Calculated properties

| formula | space group | theory | result |
|---|---|---|---|
| Chevrel-phase MnMo6Se8 | R-3, no. 148 | DFT-r2SCAN | EFG Vzz (Mn) -10.0 ×10²¹ V/m²; EFG asymmetry (Mn) 0.02; magnitude of e²qQ/h at the Mn site 79.8 MHz; highest NQR transition frequency for Mn 24.0 MHz; EFG Vzz (Mo) 2.73 ×10²¹ V/m²; EFG asymmetry (Mo) 0.44 |
| monoclinic Cs2SiSeS2 | C2/m, no. 12 | r²SCAN+rVV10 | EFG Vzz (Si) -3.36 ×10²¹ V/m²; EFG asymmetry (Si) 0.79; EFG Vzz (Se) 29.9 ×10²¹ V/m²; EFG asymmetry (Se) 0.13 |
| rhombohedral Am6HfO12 | R-3, no. 148 | DFT-r2SCAN | EFG Vzz (Hf) 28.2 ×10²¹ V/m²; EFG asymmetry (Hf) 0.00; magnitude of e²qQ/h at the Hf site 2296 MHz; highest NQR transition frequency for Hf 492 MHz |
| hexagonal Ti4GaC2Se | P-6m2, no. 187 | DFT-r2SCAN | EFG Vzz (Ga) -16.1 ×10²¹ V/m²; EFG asymmetry (Ga) 0.00; magnitude of e²qQ/h at the Ga site 66.6 MHz; highest NQR transition frequency for Ga 33.3 MHz; EFG Vzz (C) 0.26 ×10²¹ V/m²; EFG asymmetry (C) 0.00 |